MoTa7 (Pmmm), neutral vacancy on the Ta sublattice (site 4 of 5), 32-site supercell
functional: PBEsol
density of states within about 0.4 eV of the Fermi level: 1.161 states/eV per atom

AlCaF6 (Fm-3m), (001)-oriented surface, 8.1 Å slab
functional: r2SCAN
mean distance to the nearest neighbour: 1.846 Å
distance between the film's outermost nuclei: 7.772 Å
shortest distance between two atoms: 1.778 Å

Hf5Ni2Ru4Sc (I4/mmm)
functional: PBEsol
bulk modulus: 184 GPa

BaSe2Zn (P4_2/m), substitutional Sb on the Zn site, on 1 of 8 sublattice sites
functional: HSE06
calculated widest gap near the Fermi level: 1.018 eV
calculated gap between filled and empty levels: 1.018 eV
net spin moment of the cell: 1 μB
largest spin moment on one atom: 0.210 μB